First-principles data

Formula & Space group & Theory & Remark & Energy of mixing from Ti2InAl and Hf2InAl in the P4/mmm structure [meV/atom] \\
\hline
HfTiInAl & I4/mmm & DFT-LDA & doubtful: it includes the strain energy of another functional's geometry & 5.588 \\